First-principles data

| Formula | Symmetry | Method | Remark | Result |
|---|---|---|---|---|
| Pt3Ir6Zr2Hf | C2/m | optB88-vdW | - | near-Fermi-level density of states (DOS, window half-width ≈ 0.4 eV) 0.577 states/eV per atom; energy relative to the composition-weighted average of ZrIr2Pt and HfIr2Pt in their P4/mmm forms -0.379 meV per atom |
| Ni10AuAg | C2/m | hybrid DFT (HSE06) | doubtful: the cell isn't fully relaxed | near-Fermi-level density of states (DOS, window half-width ≈ 0.4 eV) 0.294 states/eV per atom; degree of spin polarisation around EF -25.27 %; max. atomic spin moment ms 1.061 μ_B; energy relative to the composition-weighted average of AuNi5 and AgNi5 in their Cmmm forms 8.739 meV per atom |
| AuAg3Sr4P2Sb2 | Imm2 | hybrid DFT (HSE06) | - | near-Fermi-level density of states (DOS, window half-width ≈ 0.4 eV) 0.035 states/eV per atom; energy relative to the composition-weighted average of Sr2Ag2PSb and Sr2Au2PSb in their P-6m2 forms 7.074 meV per atom |
| TaW4Mo | P-1 | DFT (LDA) | - | near-Fermi-level density of states (DOS, window half-width ≈ 0.4 eV) 0.423 states/eV per atom |
| Co3PdNi8 | C2/m | hybrid DFT (HSE06) | doubtful: the cell isn't fully relaxed | near-Fermi-level density of states (DOS, window half-width ≈ 0.4 eV) 0.271 states/eV per atom; degree of spin polarisation around EF -22.03 %; max. atomic spin moment ms 2.257 μ_B |
| Fe3CoNi2Zn2N2 | Fmmm | DFT-PBEsol | - | near-Fermi-level density of states (DOS, window half-width ≈ 0.4 eV) 0.898 states/eV per atom; degree of spin polarisation around EF -26.75 %; Voigt–Reuss–Hill shear modulus 88.61 GPa; E_VRH 229.4 GPa; highest zone-center phonon frequency of the computed cell 727.2 1/cm; max. atomic spin moment ms 1.684 μ_B |
| Ir2GdSi2 | I4/mmm | DFT (LDA) | - | near-Fermi-level density of states (DOS, window half-width ≈ 0.4 eV) 0.331 states/eV per atom; max. atomic spin moment ms 7.152 μ_B |
| PdPt5Ag2 | P2/m | DFT (r2SCAN) | - | near-Fermi-level density of states (DOS, window half-width ≈ 0.4 eV) 1.089 states/eV per atom; highest zone-center phonon frequency of the computed cell 214.7 1/cm; energy relative to the composition-weighted average of Pt3Ag and Pd3Ag in their R-3m forms -16.26 meV per atom |
| Y4HfZrZn6 | C2/m | DFT-PBEsol | - | near-Fermi-level density of states (DOS, window half-width ≈ 0.4 eV) 0.907 states/eV per atom |
| ordered NiSn1.25Ge0.75 | P-43m | DFT (r2SCAN) | doubtful | near-Fermi-level density of states (DOS, window half-width ≈ 0.4 eV) 0.340 states/eV per atom |
| Ag2LaSi2 | Fmmm | AM05 | - | near-Fermi-level density of states (DOS, window half-width ≈ 0.4 eV) 0.275 states/eV per atom |
| Ni3Pt3Co3WMn2 | P-1 | DFT (LDA) | - | near-Fermi-level density of states (DOS, window half-width ≈ 0.4 eV) 1.112 states/eV per atom; degree of spin polarisation around EF 7.78 %; max. atomic spin moment ms 3.168 μ_B |
| Cu4CdSrO6 | Pmm2 | DFT (r2SCAN) | - | near-Fermi-level density of states (DOS, window half-width ≈ 0.4 eV) 0.291 states/eV per atom; Voigt–Reuss–Hill shear modulus 34.40 GPa; E_VRH 91.19 GPa; highest zone-center phonon frequency of the computed cell 607.5 1/cm; Poisson's ratio from the Hill-averaged bulk and shear moduli 0.326; polycrystalline longitudinal elastic wave velocity vl 4.679 km/s |
| Ga7NP3Bi3 | R3m | MVS | - | near-Fermi-level density of states (DOS, window half-width ≈ 0.4 eV) 0.151 states/eV per atom |
| Nb6As5P | P-62m | DFT-PBEsol | - | near-Fermi-level density of states (DOS, window half-width ≈ 0.4 eV) 0.313 states/eV per atom |
| TiGd3O | P-4m2 | DFT (r2SCAN) | - | near-Fermi-level density of states (DOS, window half-width ≈ 0.4 eV) 0.929 states/eV per atom; degree of spin polarisation around EF 4.83 %; max. atomic spin moment ms 7.147 μ_B |